First-principles data

## an O vacancy near the interface of HfO2/SiO2 on Si(001), 2.6 Å into the amorphous SiO2 from interface 4, the lower (001) face of Si against SiO2, at a site bonded to 2 Si
HISS results
remark: one site in one model; shallow levels aren't counted; includes a wider rearrangement of the stack
stable charge across the gap of Si: 0.00 e

## wurtzite GaN with Mg on 4.17% of the cation sites and Si on 4.17% of the cation sites, stress-free, one quasi-random Ga44Mg2Si2N48 cell
PBEsol results
remark: not checked against measurements
lattice constant a: 3.178 Å
lattice constant c: 5.177 Å

## polar orthorhombic (Pca2_1) HfO₂, Ta on 12.5% of cation sites, compensating cation vacancies on 3.12% of cation sites, σ = 0, Hf₂₇Ta₄O₆₄ SQS (one configuration), homogeneous P reversal through Pbcm, O anions traversing the metal planes
r²SCAN results
remark: not checked against measurements
switching barrier: 174.1 meV per formula unit
energy of the reversed state relative to the start, with the dopants left in place: -3.3 meV per formula unit
spontaneous polarization (half the charge switched along c): 69.6 μC/cm²

## wurtzite AlN containing 8.33 at.% yttrium relative to total cations, no applied stress, one SQS realization with cell contents Al₄₄Y₄N₄₈
HSE06 results
remark: not checked against measurements
lattice constant a: 3.168 Å
lattice constant c: 5.014 Å